CsCu₃SSe (No. 8) | r²SCAN | a: 9.203 Å | b: 5.325 Å | c-axis length: 6.965 Å | density ρ: 4.228 g/cm^3 | nearest-neighbor distance averaged over all atoms: 2.415 Å | mean Se–neighbor distance (3 nearest neighbors): 2.286 Å
Ga2S3 (I41md), Ge substituting for Ga, 6.25% Ge | r²SCAN | a: 6.811 Å | c-axis length: 10.61 Å | ⟨d_NN⟩ (dopant site, 4-fold coordination): 2.418 Å | relative variation of the volume per atom: 0.623 %
Sr₃Pt₇Zn₂ (No. 12) | r²SCAN | a: 9.643 Å | b: 5.568 Å | c-axis length: 9.107 Å
ScZrTi₂P₂ (No. 107) | r²SCAN | a: 3.707 Å | c-axis length: 14.42 Å | density ρ: 4.924 g/cm^3 | nearest-neighbor distance averaged over all atoms: 2.656 Å | closest atom–atom distance: 2.621 Å
beta-CuCNS (No. 186), Cr substituting for Cu (Cr_Cu), substituted fraction x = 1/8 | r²SCAN | a: 3.809 Å | c-axis length: 11.00 Å | mean nearest-neighbor distance d_NN of the dopant site: 1.974 Å | relative variation of the volume per atom: 1.972 %
Sr₄Sn₂Bi₅ (No. 2) | r²SCAN | a: 4.693 Å | b: 8.161 Å | c-axis length: 10.11 Å
L12 VCo₃, Fe substituting for Co (Fe_Co), substituted fraction x = 1/24 | r²SCAN (remark: doubtful: the cells may be in different spin or electronic states, so their differences needn't come from the stated change) | a: 3.518 Å | ⟨d_NN⟩ (dopant site, 12-fold coordination): 2.504 Å | relative variation of the volume per atom: 3.683 %
BaOsF₆ (No. 166), Sr substituting for Ba (Sr_Ba), substituted fraction x = 1/4 | r²SCAN | a: 7.480 Å | c-axis length: 7.148 Å | ⟨d_NN⟩ (dopant site, 12-fold coordination): 2.743 Å | relative variation of the volume per atom: -2.315 %
MoZn₆ (No. 225), Au substituting for Zn (Au_Zn), substituted fraction x = 1/24 | r²SCAN | a: 7.655 Å | ⟨d_NN⟩ (dopant site, 10-fold coordination): 2.724 Å | relative variation of the volume per atom: 0.873 %
Zn₃Al₂Se₆ (No. 146), Sc substituting for Al (Sc_Al) (site 1 of 2), substituted fraction x = 1/8 | r²SCAN | a: 6.911 Å | c-axis length: 19.23 Å | ⟨d_NN⟩ (dopant site, 4-fold coordination): 2.654 Å | relative variation of the volume per atom: 0.655 %
Cs2CdS2 (Ibam), Zn substituting for Cd, 1 in 6 | HSE06 | a: 7.451 Å | b: 13.95 Å | c-axis length: 6.741 Å | ⟨d_NN⟩ (dopant site, 4-fold coordination): 2.425 Å | relative variation of the volume per atom: -1.286 %
ZrTiGe (No. 139), W substituting for Ti (W_Ti), substituted fraction x = 1/10 | r²SCAN | a: 3.812 Å | c-axis length: 14.90 Å | ⟨d_NN⟩ (dopant site, 8-fold coordination): 2.683 Å | relative variation of the volume per atom: -0.265 %
MgZn₄Se₄Te (No. 8) | r²SCAN | a: 13.65 Å | b: 4.113 Å | c-axis length: 10.07 Å
Ca2CoC (I-42d), Sr substituting for Ca, 1 in 12 | r²SCAN | a: 9.966 Å | c-axis length: 3.588 Å | ⟨d_NN⟩ (dopant site, 4-fold coordination): 2.822 Å | relative variation of the volume per atom: 1.352 %
Ga₃Al₂P₄Sb (No. 44) | HSE06 | a: 3.963 Å | b: 3.966 Å | c-axis length: 28.00 Å | density ρ: 3.840 g/cm^3 | nearest-neighbor distance averaged over all atoms: 2.407 Å | closest atom–atom distance: 2.386 Å
SnPtSe₄ (No. 164) | rev-vdW-DF2 | a: 3.826 Å | c-axis length: 11.04 Å
ordered Hg₀.₅Zn₀.₅Se (No. 33) | HSE06 | a: 7.239 Å | b: 8.391 Å | c-axis length: 6.872 Å | density ρ: 6.745 g/cm^3 | nearest-neighbor distance averaged over all atoms: 2.519 Å | closest atom–atom distance: 2.468 Å
Mg2RuPt9 (P4/mmm), Pd substituting for Ru, 1 in 4 | r²SCAN | a: 3.916 Å | c-axis length: 11.79 Å | ⟨d_NN⟩ (dopant site, 12-fold coordination): 2.790 Å | relative variation of the volume per atom: 0.088 %
EuRh₃B (No. 166), Sr substituting for Eu (Sr_Eu), substituted fraction x = 1/7 | PBEsol | a: 5.918 Å | c-axis length: 7.250 Å | ⟨d_NN⟩ (dopant site, 12-fold coordination): 3.005 Å | relative variation of the volume per atom: 0.393 %
Zr₃Au (No. 123), Ni substituting for Au (Ni_Au), substituted fraction x = 1/8 | r²SCAN | a: 3.238 Å | c-axis length: 8.150 Å | ⟨d_NN⟩ (dopant site, 12-fold coordination): 3.012 Å | relative variation of the volume per atom: -0.927 %
stannite-type Cu₂ZnGeTe₄, Pd substituting for Cu (Pd_Cu), 12.5% Pd-doped | r²SCAN | a: 6.016 Å | c-axis length: 12.09 Å | ⟨d_NN⟩ (dopant site, 4-fold coordination): 2.608 Å | relative variation of the volume per atom: 0.520 %
Hg₂SnGeAs₄ (No. 82) | PBEsol | a: 6.040 Å | c-axis length: 11.67 Å
Cu₃SbSe₄ (No. 121), Ti substituting for Sb (Ti_Sb), substituted fraction x = 1/4 | r²SCAN | a: 5.632 Å | c-axis length: 11.23 Å | ⟨d_NN⟩ (dopant site, 4-fold coordination): 2.432 Å | relative variation of the volume per atom: -1.624 %
scandium(III) selenide (No. 11) | HSE06 | a: 6.739 Å | b: 3.861 Å | c-axis length: 9.754 Å | density ρ: 4.380 g/cm^3 | nearest-neighbor distance averaged over all atoms: 2.643 Å | β (conventional cell): 102.5 degrees [experiment: Sc2Se3 (Sc2S3 type, orthorhombic, Fddd): density 4.55 g/cm³ (298 K)]